{"formula": "AlLaO6PbTi", "sg": "#129", "xc": "r2SCAN", "remark": "doubtful", "electron band mass [m_e]": 0.65}